With r2SCAN meta-GGA, we obtain for Nb6CoRh in Pm-3, cubic (1/1 superlattice) a formation energy of -0.16 eV/atom.
Calculations on La4GeSi3 in Pmm2, orthorhombic with WC (remark: doubtful: it includes the strain energy of another functional's geometry) yield a formation energy of -0.78 eV/atom.
Calculations on Al2SSe2 in I41md, tetragonal with DFT-LDA (remark: doubtful: it includes the strain energy of another functional's geometry) yield a formation energy of -0.88 eV/atom.
Calculations on NiPdB in P4/nbm (2 + 2 superlattice) with HSE06 hybrid DFT yield a formation energy of -0.15 eV/atom.
With DFT-LDA, we obtain for a 2D form of SnAsSe3 (remark: doubtful: it includes the strain energy of another functional's geometry) a formation energy of -0.18 eV/atom.
With SevenNet-0 (machine-learned potential), we obtain for CuHg2GaSe4 in I-42m, tetragonal a formation energy of -0.34 eV/atom.
Calculations on Y2SnGe in C2/m, monoclinic (4/4 superlattice) with MACE-MPA-0 (machine-learned potential) yield a formation energy of -0.82 eV/atom.
With DFT (PBEsol), we obtain for Pb2Mg2Sn2Te3Se3 in Pm (1 + 1 superlattice) a formation energy of -0.56 eV/atom.